DFT results

| compound | space group | system | method | remark | γ_surf [J/m²] |
|---|---|---|---|---|---|
| (100) Sc3TcC4 surface | Immm, orthorhombic | - | r2SCAN meta-GGA | - | 2.30 |
| KNa2Pb3Mg3In3Se12 | Imma | (100) surface | r2SCAN meta-GGA | - | 0.31 |
| FeCo2Ni3Pt3 | C2 | (001) surface | r2SCAN meta-GGA | - | 1.85 |
| (001) Ga2Ti2O7 surface | C2/m, monoclinic | - | r2SCAN meta-GGA | - | 0.69 |
| (111) BaOs2Si2 surface | Pnma, orthorhombic | - | r2SCAN meta-GGA | - | 1.04 |
| (110) NbSiO4 surface | I4_1/amd, tetragonal | - | r2SCAN meta-GGA | - | 1.12 |
| (111) LaInSe2 surface | Amm2, orthorhombic | - | r2SCAN+rVV10 | may be polar | 0.69 |
| (001) Bi3Ti3O11 surface | P2/c, monoclinic | - | r2SCAN meta-GGA | - | 0.68 |
| (001) PrCr2Si2C surface | P4/mmm, tetragonal | - | r2SCAN meta-GGA | - | 1.56 |
| (11-20) LuCuO2 surface | P6_3/mmc, hexagonal | - | r2SCAN meta-GGA | - | 1.19 |
| (010) CaCuO3 surface | Pnma, orthorhombic | - | r2SCAN meta-GGA | - | 0.89 |
| (102) BeSiB2O6 surface | Fdd2, orthorhombic | - | r2SCAN meta-GGA | - | 1.08 |
| (101) NaCaMgAlS4 surface | Pc, monoclinic | - | r2SCAN meta-GGA | - | 0.46 |
| (110) K2TlAsTe3 surface | P2_13, cubic | - | r2SCAN+rVV10 | - | 0.30 |
| (211) Ta10Co10AlGe9 surface | P-4, tetragonal | no spin | r2SCAN meta-GGA | - | 2.45 |
| HgBeTe2 | I-42d | (100) surface | r2SCAN meta-GGA | - | 0.37 |
| (100) Ag3CuSi2Te6 surface | P-1, triclinic | - | r2SCAN+rVV10 | - | 0.26 |
| (10-12) Mg2Mn2Al4Mo3O16 surface | P6_3mc, hexagonal | - | r2SCAN meta-GGA | may be polar | 1.54 |
| W5Mo | Cmmm | (131) surface | r2SCAN+rVV10 | - | 3.84 |
| Li4Mg4Pt3AuIn4 | P-43m | (210) surface | GGA-PBEsol | - | 1.15 |
| (011) CrHfSbO6 surface | Pnc2, orthorhombic | - | r2SCAN+U | may be polar | 1.64 |
| (001) D022 TaAl3 surface | - | - | r2SCAN meta-GGA | - | 2.22 |
| K3Ga3Sn12Ge8 | Pm-3n | (211) surface | r2SCAN meta-GGA | - | 0.67 |
| LiPdGa2 | Fm-3m | (110) surface | r2SCAN meta-GGA | - | 0.80 |
| (114) GaAl3As4 surface | P-4m2, tetragonal | - | r2SCAN meta-GGA | - | 0.82 |
| CaTiPd2Bi2 | I-42d | (102) surface | r2SCAN meta-GGA | - | 1.01 |
| (001) Ge5P12Te5 surface | Pm, monoclinic | - | r2SCAN+rVV10 | - | 0.21 |
| NaTaO3 | R-3c | (01-12) surface | r2SCAN meta-GGA | - | 1.07 |
| Cu2Hg3Ga2S2Cl6 | P-1 | (001) surface | r2SCAN meta-GGA | - | 0.13 |
| (011) BaLu2MnO5 surface | Pnma, orthorhombic | - | r2SCAN+U | - | 1.11 |
| (10-13) Sr2PtInGaAs3 surface | P3m1, trigonal | - | r2SCAN meta-GGA | - | 0.76 |
| tolovkite (IrSbS) | P213 | (110) surface | r2SCAN+D4 | - | 1.87 |